First-principles data

- rhombohedral RbErS2 (space group R-3m), at p = 6 GPa: LDA (VWN) largest spin moment on one atom 2.708 μB
- monoclinic Rb2TlTb3S6 (space group C2/m), at p = 0.5 GPa: GGA-PBEsol largest spin moment on one atom 5.861 μB